{"compound": "the aqueous oxidation of the Si-C bond of Si(OH)3-CH3 (a cluster model of a low-k organosilicate) by H2O2", "system": "3 further explicit waters, etchant at 1 mol/L, multistep oxidation", "method": "ωB97M-V/SMD//B3LYP-D4", "remark": "this method missed its lab check; in ωB97M-V/SMD it lies below a neighboring minimum, so is no barrier from that side", "free energy of TS1 with respect to the isolated reactants at 25 °C (Si–O formation with 2 H transfers) [kJ mol⁻¹]": 98.8}
{"compound": "the aqueous cleavage of the Si-N bond of SiF3-N(SiH3)2 (a cluster model of silicon nitride) by OH⁻ with N(CH3)4⁺", "system": "3 further explicit waters, etchant at 1 mol/L, its parts already together, associative path", "method": "PBE0-D3(BJ)/SMD//B3LYP-D4", "remark": "this method missed its lab check; no saddle was found, so a constrained structure stands in for it", "free energy of TS1 (Si–O formation with H transfer) relative to the isolated reactants at 25 °C [kJ mol⁻¹]": 30.9}
{"compound": "aqueous cleavage of the Si-H bond of Si(OSiH3)(SiH3)2-H (a cluster model of silicon's native oxide) by water", "system": "3 additional explicit water molecules, pure water, associative mechanism", "method": "ωB97M-V/C-PCM//B3LYP-D4", "remark": "this method missed its lab check; in ωB97M-V/SMD it lies below a neighboring minimum, so is no barrier from that side", "free energy of TS1 with respect to the isolated reactants at 25 °C (Si–O formation with 2 H transfers) [kJ mol⁻¹]": 100.5}
{"compound": "aqueous oxidation of the Si-Si bond of Si(OSiH3)(SiH3)2-SiH3 (a cluster model of silicon under its native oxide) by peracetic acid", "system": "3 extra explicit H2O, [etchant] = 1 M, multistep oxidation pathway", "method": "ωB97M-V/C-PCM//B3LYP-D4", "remark": "this method missed its lab check; in ωB97M-V/SMD it lies below a neighboring minimum, so is no barrier from that side", "free energy of TS1 with respect to the isolated reactants at 25 °C (Si–O formation with 2 H transfers) [kJ mol⁻¹]": 81.3}
{"compound": "Si–F cleavage through HF-assisted water attack on SiH₃-F in aqueous solution", "system": "plus 3 explicit H2O, etchant conc. 1 M, proceeding associatively", "method": "r²SCAN-D4/SMD//B3LYP-D4", "remark": "this method missed its lab check; no saddle was found, so a constrained structure stands in for it", "ΔG of TS1 for Si-O bond formation at 25 °C with respect to the separate reactants [kJ mol⁻¹]": 27.1}
{"compound": "aqueous cleavage of the Si-O bond of Si(OSi(OH)3)2F-OSi(OH)3 (a cluster model of SiO2) by water", "system": "3 additional explicit water molecules, pure water, associative mechanism", "method": "PBE0-D3(BJ)/SMD//B3LYP-D4", "remark": "this method missed its lab check; in ωB97M-V/SMD it lies below a neighboring minimum, so is no barrier from that side", "ΔG of TS1 for Si-O bond formation at 25 °C with respect to the separate reactants [kJ mol⁻¹]": 45.1}
{"compound": "Si(OSiH₃)₃-GeH₃ + CH3C(O)OOH reaction in water (Si–Ge bond oxidation, cluster model of SiGe under native oxide)", "system": "3 extra explicit H2O, [etchant] = 1 M, multistep oxidation pathway", "method": "PBE0-D3(BJ)/SMD//B3LYP-D4", "remark": "this method missed its lab check; in ωB97M-V/SMD it lies below a neighboring minimum, so is no barrier from that side", "free energy of TS1 (Si–O formation with H transfer) relative to the isolated reactants at 25 °C [kJ mol⁻¹]": 67.4}
{"compound": "H₃PO₄-aided aqueous reaction of water with the SiCN model cluster Si(NH₂)₃-N(CH₃)SiH₃ that breaks the Si–N bond", "system": "plus 3 explicit H2O, etchant conc. 1 M, proceeding associatively", "method": "PBE0-D3(BJ)/SMD//B3LYP-D4", "remark": "this method missed its lab check; no saddle was found, so a constrained structure stands in for it", "ΔG of TS1 for Si-O bond formation at 25 °C with respect to the separate reactants [kJ mol⁻¹]": -3.7, "Gibbs energy of the ninth transition state relative to the separated reactants (Si-N breaks, 25 °C) [kJ/mol]": -31.4}
{"compound": "aqueous-phase reaction of HF with SiH₂(OH)-SiH₃ (Si cluster model) that breaks the Si-Si bond", "system": "plus 3 explicit H2O, etchant conc. 1 M, proceeding associatively", "method": "r²SCAN-D4/SMD//B3LYP-D4", "remark": "this method missed its lab check; in ωB97M-V/SMD it lies below a neighboring minimum, so is no barrier from that side", "free energy of TS1 with respect to the isolated reactants at 25 °C (Si–F formation with 2 H transfers) [kJ mol⁻¹]": 46.6, "ΔG(TS3, 3 H transfers) vs. separated reactants at 25 °C [kJ mol⁻¹]": 58.5}
{"compound": "the aqueous cleavage of the Si-N bond of Si(NH2)3-NH2 (a cluster model of silicon nitride) by water (helped by NH3)", "system": "3 further explicit waters, etchant at 1 mol/L, associative path", "method": "LC-ωPBE-D3(BJ)/SMD//B3LYP-D4", "remark": "this method missed its lab check; in ωB97M-V/SMD it lies below a neighboring minimum, so is no barrier from that side", "free energy of TS1 (Si–O formation with H transfer) relative to the isolated reactants at 25 °C [kJ mol⁻¹]": 62.6, "relative Gibbs energy of TS2 (hydrogen transfer, 25 °C, separated reactants as zero) [kJ mol⁻¹]": 62.8}
{"compound": "the aqueous oxidation of the Si-Ge bond of Si(GeH3)(OH)2-GeH3 (a cluster model of SiGe) by HOCl", "system": "3 further explicit waters, etchant at 1 mol/L, multistep oxidation", "method": "LC-ωPBE-D3(BJ)/SMD//B3LYP-D4", "remark": "this method missed its lab check; in ωB97M-V/SMD it lies below a neighboring minimum, so is no barrier from that side", "free energy of TS1 (Si–O formation with H transfer) relative to the isolated reactants at 25 °C [kJ mol⁻¹]": 66.9}
{"compound": "acid hydrolysis of the Ge–O bond in the GeO₂ cluster model Ge(OH)₃-OGe(OH)₃ by aqueous H₃O⁺", "system": "plus 3 explicit H2O, etchant conc. 1 M, proceeding associatively", "method": "ωB97M-V/C-PCM//B3LYP-D4", "remark": "this method missed its lab check; in ωB97M-V/SMD it lies below a neighboring minimum, so is no barrier from that side; probably too high, as the hydronium must stay beside the bond", "ΔG of TS1 for Ge-O bond formation at 25 °C with respect to the separate reactants [kJ mol⁻¹]": 43.8, "relative Gibbs energy of TS2 (hydrogen transfer, 25 °C, separated reactants as zero) [kJ mol⁻¹]": 46.9}